## BaCoTe2O8 (#12)
HISS results
average electron effective mass: 0.53 m0